Within r2SCAN+rVV10, a C atom (bonded to N and 2 C; C-N 1.37 Å, C-C 1.40 to 1.41 Å) of intact adsorbed benzotriazole on uncovered (111) face of copper (areal coverage of 1.14 per square nanometer) is found to have a height above the adsorbate-free surface's top heavy atom of 2.9 Å. The model's only Hf atom bonded to five O and two As in the amorphous HfO2 in a stack of HfO2 layer on the (110) surface of GaAs was studied in PBEsol on HSE06 geometries (remark: atoms' shifts narrowly missed their lab check; one small model of the interface; the frozen core made Hf's shifts 21% too large in test molecules), where its initial-state Hf 4f binding-energy shift (relative to the mean line inside the amorphous HfO2) equals 0.17 eV. Within HSE06, a F–C defect pair (FO–CO) in m-HfO2 (charge 0, spin 1/2, on the O site with 4 Hf at a mean 2.20 Å and the O site with 3 Hf at a mean 2.08 Å, about C1 symmetry, nucleus: O with 3 Hf at 2.04 to 2.16 Å, 2.99 Å from the atom with the most spin) (remark: this charge is never the stable one) is found to have an isotropic ¹⁷O hyperfine coupling a of -5.51 MHz, an axial ¹⁷O hyperfine coupling b (A∥ = a + 2b) of -3.52 MHz, a quadrupole coupling eQVzz/h of ¹⁷O of -0.72 MHz, a field-gradient asymmetry η of 0.59, a net spin on the atom (in its Voronoi cell) of 0.024 electrons and a net s spin on the atom (in its PAW sphere) of 0.001 electrons. dissociation of adsorbed cyclo[C(CC)CCHCCHCH] into cyclo[C(CC)CCCCHCH]* and H* on Ru(10-11) was studied in harmonic transition-state theory on RPBE//rev-vdW-DF2, where its log10 of the forward rate constant in s⁻¹ (200 °C) equals 3.6, its log10 of the forward rate constant in s⁻¹ (300 °C) equals 5.3, its log10 of the forward rate constant in s⁻¹ (400 °C) equals 6.5 and its log10 of the backward rate constant in s⁻¹ (300 °C, per site at unit coverages) equals 6.9. Within r2SCAN, a Ga atom (bonded to 4 O at 1.79 to 1.90 Å) in amorphous In-Ga-Zn-O (In:Ga:Zn = 1:1:4) (pristine structure from quench run 4) (remark: such values missed their lab check; a learned potential made the glass; the sign means little, as η is near 1) is found to have a quadrupole coupling C_Q of ⁷¹Ga of 14.3 MHz and a field-gradient asymmetry η of 0.99. Within r2SCAN with HSE06 band edges, interstitial Ru in wurtzite BeO (space group P63mc) (with the pure elements as reservoirs) (remark: a lower state may be missing; an unsure finite-size correction; not checked against measurements) is found to have a formation energy with Fermi level in mid gap of 12.08 eV and a most stable charge with Fermi level in mid gap of 2 e. Within B3LYP-D4/C-PCM, the third transition state in the aqueous cleavage of the Ge-Si bond of Ge(SiH3)(OH)2-SiH3 (a cluster model of SiGe) by HF2⁻ with NH4⁺ (3 further explicit waters, etchant at 1 mol/L, its parts already together, associative path; at this point: H transfer) is found to have a Ge-Si distance (bond to the leaving group) of 4.106 Å and a magnitude of the imaginary frequency of 897 cm-1. Within rev-vdW-DF2//r2SCAN+rVV10, the reaction O-WCl4* + AlHMe2 → O-WHCl3* + AlMe2Cl (ligand swap with a co-reactant; following O-H* + WCl5 → O-WCl4* + HCl; the grafted W is bonded to one O and one OH of the surface) on α-cristobalite SiO2(101) surface with a single-silanol density of 4.9 nm⁻² (slab model with a 1.63 nm² lateral cell) (remark: not checked against measurements) is found to have an activation barrier (from the adsorbed state) of 0.19 eV, a transition-state energy (relative to the separated reactants) of -1.34 eV, a reverse barrier (from the adsorbed products) of 0.27 eV and an overall barrier (largest rise from any state to a later one, desorption included) of 0.98 eV. the gas-phase dissociation Si(CH2Ph)F3 → Si(CH2Ph)F2 + F was studied in B2GP-PLYP-D3(BJ)//ωB97X-D3(BJ) (remark: not checked against measurements), where its bond dissociation energy at 0 K equals 6.95 eV. Within PBE0-D3(BJ)/SMD//B3LYP-D4, the Si–C cleavage reaction SiF3–CH3 + OH⁻ + N(CH3)4⁺ in water (cluster model of low-κ OSG) (associative route in 1 M pre-associated etchant with 3 extra explicit solvent waters) (remark: this method missed its lab check) is found to have a Gibbs energy of the reactant complex relative to the separated reactants (25 °C) of 35.0 kJ/mol, a Gibbs energy of the first transition state relative to the separated reactants (Si-O forms and H transfer, 25 °C) of 41.9 kJ/mol, a Gibbs energy of the intermediate relative to the separated reactants (adduct, 25 °C) of -44.9 kJ/mol, a Gibbs energy of the second transition state relative to the separated reactants (Si-O forms, Si-C breaks and H transfer, 25 °C) of 97.7 kJ/mol and a Gibbs energy of the product complex relative to the separated reactants (25 °C) of -139.3 kJ/mol. The reaction MoCl5 → MoCl5* (between the inhibitors) at a full inhibitor layer of pivalic acid (bound by tBuCOOH → C5H9O* + O* + ½ H2; 2.6 per nm²) on clean (110) facet of Mo (1.54 nm² of surface per supercell) was studied in r2SCAN+rVV10 (remark: not checked against measurements; the top may be a constrained point on the way into the layer), where its transition-state energy (relative to the separated reactants) equals -0.94 eV. Within PBE0-D3(BJ)/SMD//B3LYP-D4 with 12 explicit outer waters, Fe(CN)3(H2O)3(aq) + CN⁻ = Fe(CN)4(H2O)2⁻ + H2O (ligand, in any protonation state: cyanide) (remark: the same calculation in ωB97M-V/SMD missed its lab check; the method's mean absolute error on like measurements is 2.2 log units) is found to have a log10 of the binding constant at 25 °C of 9.4.